First-principles data

clean Si(001)-2×1, reaction Ge2H6(g) → Ge2H5* + H* (dissociative adsorption) at neighbouring atoms of two dimers in one row (bare Ge and bare Ge), 2.36 nm² cell by transition-state theory on rev-vdW-DF2//r²SCAN+rVV10 (remark: r2SCAN+rVV10 missed its lab check on barriers) -> base-10 logarithm of the per-site rate (s⁻¹, per free site) of barrier crossing from the gas at 1 Torr and 400 °C 2.6, base-10 logarithm of the per-site rate (s⁻¹, per free site) of barrier crossing from the gas at 1 Torr and 600 °C 2.2, base-10 logarithm of the per-site rate (s⁻¹, per free site) of barrier crossing from the gas at 1 Torr and 800 °C 2.0, base-10 logarithm of the per-site rate (s⁻¹, per free site) of barrier crossing from the gas at 1 Torr and 1000 °C 1.9, common logarithm of the rate constant in s⁻¹ for the adsorbed reactant to cross the barrier at 400 °C 9.6, common logarithm of the rate constant in s⁻¹ for the adsorbed reactant to cross the barrier at 600 °C 10.0
α-cristobalite SiO2(101) with 4.9 Si-H per nm², etch step (*O)3SiH + HF(g) → (*O)2SiHF + *OH (HF breaking the Si-O back bond), 1.63 nm² cell by transition-state theory on RPBE//r²SCAN+rVV10 (remark: r2SCAN+rVV10 missed its lab check on barriers) -> log10 reaction rate (s⁻¹ per free site, from gas, 1 Torr, 25 °C) -16.3, log10 reaction rate (s⁻¹ per free site, from gas, 1 Torr, 250 °C) -8.2, log10 reaction rate (s⁻¹ per free site, from gas, 1 Torr, 600 °C) -3.8
Si(110), with one H on each top Si atom, etch step (*Si)(*SiH)2SiH + H2O(g) → (*Si)(*SiH)2Si(OH) + H2(g) (H2O replacing H), 1.25 nm² cell by transition-state theory on HSE06-D3(BJ)//r²SCAN+rVV10 with a ωB97M-V cluster correction (remark: r2SCAN+rVV10 missed its lab check on barriers) -> log10 reaction rate (s⁻¹ per free site, from gas, 1 Torr, 25 °C) -23.3, log10 reaction rate (s⁻¹ per free site, from gas, 1 Torr, 250 °C) -12.4, log10 reaction rate (s⁻¹ per free site, from gas, 1 Torr, 600 °C) -6.4, log10 of the rate constant in s⁻¹ for passage from the adsorbed state through the TS at 25 °C -17.0
beta-Si3N4 (0001) surface, 6.0 NH2/nm² + 6.0 NH/nm², reaction N-Hf(NH2)2(NMe2)* + NH3 → N-Hf(NH2)3* + HNMe2 (co-reactant's ligand exchange; following N-H* + Hf(NMe2)4 → N-Hf(NMe2)3* + HNMe2 and then N-Hf(NMe2)3* + NH3 → N-Hf(NH2)(NMe2)2* + HNMe2 and then N-Hf(NH2)(NMe2)2* + NH3 → N-Hf(NH2)2(NMe2)* + HNMe2; the grafted Hf is bonded to one N, one NH and one NH2 of the surface), 1.50 nm² cell by transition-state theory on RPBE//r²SCAN+rVV10 (remark: r2SCAN+rVV10 missed its lab check on barriers; the products lie above the transition state) -> base-10 logarithm of the per-site rate (s⁻¹, per free site) of barrier crossing from the gas at 1 Torr and 100 °C -1.5, base-10 logarithm of the per-site rate (s⁻¹, per free site) of barrier crossing from the gas at 1 Torr and 200 °C -0.7, base-10 logarithm of the per-site rate (s⁻¹, per free site) of barrier crossing from the gas at 1 Torr and 300 °C -0.2, base-10 logarithm of the per-site rate (s⁻¹, per free site) of barrier crossing from the gas at 1 Torr and 400 °C 0.1, common logarithm of the rate constant in s⁻¹ for the adsorbed reactant to cross the barrier at 100 °C 4.8, common logarithm of the rate constant in s⁻¹ for the adsorbed reactant to cross the barrier at 200 °C 6.5
Cl-covered Ge(111), reaction GeH2(g) + Cl* → GeH2Cl* (insertion in a surface bond) at a surface Ge atom, 1.25 nm² cell by transition-state theory on HSE06-D3(BJ)//r²SCAN+rVV10 (remark: not checked against measurements; other bonds change too; the saddle may be that of another motion) -> base-10 logarithm of the per-site rate (s⁻¹, per free site) of barrier crossing from the gas at 1 Torr and 500 °C 4.3, common logarithm of the rate constant in s⁻¹ for the adsorbed reactant to cross the barrier at 300 °C 9.5, common logarithm of the rate constant in s⁻¹ for the adsorbed reactant to cross the barrier at 400 °C 9.9, common logarithm of the rate constant in s⁻¹ for the adsorbed reactant to cross the barrier at 500 °C 10.3
otherwise H-passivated 4H-SiC(0001) surface with bilayer-high steps, reaction SiH2Cl2(g) → SiHCl2* + H* (dissociative adsorption; SiHCl2 goes to the C atom and H to the Si atom) at an atom of a step's edge and the lower terrace's nearest (bare C and bare Si), 2.62 nm² cell by transition-state theory on rev-vdW-DF2//r²SCAN+rVV10 (remark: r2SCAN+rVV10 missed its lab check on barriers; a barrierless path may exist; a lower path may exist) -> base-10 logarithm of the per-site rate (s⁻¹, per free site) of barrier crossing from the gas at 1 Torr and 1100 °C 2.7, base-10 logarithm of the per-site rate (s⁻¹, per free site) of barrier crossing from the gas at 1 Torr and 1350 °C 2.6, base-10 logarithm of the per-site rate (s⁻¹, per free site) of barrier crossing from the gas at 1 Torr and 1600 °C 2.5, common logarithm of the rate constant in s⁻¹ for the adsorbed reactant to cross the barrier at 1100 °C 11.8, common logarithm of the rate constant in s⁻¹ for the adsorbed reactant to cross the barrier at 1350 °C 11.9, common logarithm of the rate constant in s⁻¹ for the adsorbed reactant to cross the barrier at 1600 °C 11.9